Simulation summary

Compound & Symmetry & System & Theory & Remark & Result \\
\hline
Al4GaB3N8 & Cm, #8 & neutral nitrogen-site vacancy (site 5 of 8), calculated in a cell of 48 atoms & DFT (PBEsol) & - & total magnetic moment per cell 1 μ_B; maximum local spin moment 0.057 μ_B \\
platinous sulfide & P42/m, #84 & substitutional rhenium impurity at the platinum site (site 2 of 3), site fraction 1/16 & optB88-vdW & - & total magnetic moment per cell 1 μ_B; maximum local spin moment 0.657 μ_B \\
Ca6TiO8 & Fm-3m & N substituting for O (5-fold site), 6.25% N & LAK & - & total magnetic moment per cell 1 μ_B \\
TlCsBr2 & R-3m, #166 & substitutional tellurium impurity at the bromine site, site fraction 1/14 & SCAN+rVV10 & - & total magnetic moment per cell 0.993 μ_B; maximum local spin moment 0.398 μ_B \\
rhombohedral bismuth iron oxide & - & substitutional arsenic impurity at the oxygen site, site fraction 1/18 & RS-DDH & - & total magnetic moment per cell 1 μ_B; maximum local spin moment 4.008 μ_B \\
La2CN3Cl & Cmmm, #65 & substitutional tellurium impurity at the chlorine site, site fraction 1/4 & r2SCAN+rVV10 & doubtful & total magnetic moment per cell 0.357 μ_B; maximum local spin moment 0.138 μ_B \\
HfIn2MnO6 & R3, #146 & neutral indium-site vacancy (site 2 of 2), calculated in a cell of 40 atoms & DFT (PBEsol) & - & total magnetic moment per cell 17 μ_B; maximum local spin moment 4.276 μ_B \\
tetradymite-type Bi2Se2Te & - & substitutional phosphorus impurity at the selenium site, site fraction 1/14 & TM & doubtful & total magnetic moment per cell 0.291 μ_B; maximum local spin moment 0.042 μ_B \\